{"formula": "CoSe", "sg": "P-3m1", "case": "neutral Se vacancy defect (VSe), in the cobalt-rich limit, using a cell of 36 atoms", "xc": "rVV10", "formation energy [eV]": 2.7}
{"formula": "MgV4O10", "sg": "P-1", "case": "neutral O vacancy defect (Va_O) (site 3 of 5), 30-atom supercell, referenced to the pure elements", "xc": "DFT-r2SCAN", "formation energy [eV]": 4.7}
{"formula": "Mg3Au2Zn2", "sg": "Cmmm", "case": "neutral Au antisite on the Zn site (AuZn), 28-atom supercell, referenced to the pure elements", "xc": "DFT-PBEsol", "formation energy [eV]": -0.8}
{"formula": "Y5Rh2Pt", "sg": "Fmmm", "case": "neutral Y antisite on the Rh site (YRh), 32-atom supercell, referenced to the pure elements", "xc": "DFT-PBEsol", "formation energy [eV]": 3.9}
{"formula": "Co7Al", "sg": "Fm-3m", "case": "neutral Al vacancy defect (VAl), in the aluminum-rich limit, using a cell of 32 atoms", "xc": "DFT-PBEsol", "formation energy [eV]": 2.8}
{"formula": "TiTaCu2Ge4", "sg": "P4mm", "case": "neutral Ta vacancy defect (VTa), 32-atom supercell, referenced to the pure elements", "xc": "PET-MAD-S 1.6 (machine-learned potential)", "formation energy [eV]": 1.8}
{"formula": "Nb3GaC", "sg": "Cmcm", "case": "neutral Nb vacancy defect (VNb) (15-fold site), 30-atom supercell, referenced to the pure elements", "xc": "DFT-PBEsol", "formation energy [eV]": 4.0}
{"formula": "K3BiO4", "sg": "P-1", "case": "neutral O vacancy defect (VO) (site 1 of 4), 32-atom supercell, referenced to the pure elements", "xc": "r²SCAN+D3(BJ)", "formation energy [eV]": 1.6}
{"formula": "GeSi13", "sg": "Imm2", "case": "neutral Si vacancy defect (VSi) (site 6 of 7), in the germanium-rich limit, using a cell of 70 atoms", "xc": "SevenNet-l3i5 (machine-learned potential)", "formation energy [eV]": 1.8}
{"formula": "SbBrCl3", "sg": "P1", "case": "neutral Cl antisite on the Br site (ClBr) (site 1 of 2), 30-atom supercell, referenced to the pure elements", "xc": "rVV10", "formation energy [eV]": -0.2}
{"formula": "SrCa2In2Ge", "sg": "Cmcm", "case": "neutral In vacancy defect (VIn), 36-atom supercell, referenced to the pure elements", "xc": "DFT-PBEsol", "formation energy [eV]": 1.3}
{"formula": "ordered MoS0.25Se0.5Te1.25", "sg": "Cm", "case": "neutral Mo vacancy defect (VMo) (site 3 of 4), 24-atom supercell, referenced to the pure elements", "xc": "rVV10", "formation energy [eV]": 2.9}